Simulation summary

DFT-HSE06 predicts that tetragonal Pt2Al [I4/mmm] has a calculated bandgap energy of 0.00 eV.
DFT-PBEsol predicts that trigonal ordered In0.5Ga0.5P0.25As0.75 [P3m1] (at 4 GPa) has a calculated bandgap energy of 0.00 eV.
MS-PBEl gives monoclinic TiNb3B4 [Cm] a calculated bandgap energy of 0.00 eV.
r2SCAN0 gives Cu8SeO3 [F-43m] a calculated bandgap energy of 3.09 eV.